Computed values

Q: What does r2SCAN ΔSCF on r2SCAN+rVV10 geometries give for a surface O atom (bonded to Hf, and to Si of the adsorbate; accepting an H bond from O; 0.1 Å above the adsorbate-free surface's top heavy atom) beside reacted SiMe2Cl2 (split into C2H6ClSi (on Hf and O) and Cl (on Hf)) on hydroxyl-covered monoclinic HfO2(-111) with OH densities of 2.3 nm⁻² (terminal) and 2.3 nm⁻² (bridging) (adsorbed at an areal density of 0.76/nm²) (remark: its lab check passed, but had no case like this; other products may be lower)?
A: The O 1s BE (vs. E_vac of the adsorbate-free surface, one-point calibration to experiment) is 535.81 eV, the ΔEB(O 1s) relative to the substrate line is 0.60 eV, the O 1s initial-state shift vs. the substrate line is -0.05 eV and the final-state contribution to the O 1s core-level shift relative to the substrate peak is 0.65 eV.